Computed values

With PBE0-D3(BJ), we obtain for gaseous Cu(EtCp) a shortest centre–ligand Cu–C bond length of 2.148 angstrom, a longest copper-carbon distance from centre to ligand of 2.164 angstrom, a q(Cu) of the central atom, IAO of 0.89 e and a net Bader charge on the Cu center of 0.54 e.
With r2SCAN+rVV10//rev-vdW-DF2, we obtain for AlF2 adsorbed on Mo(321) (remark: the same calculation in rev-vdW-DF2 missed its lab check) a formation energy (reference species: Al(s), HF(g), H$_{2}$(g)) of -4.92 eV.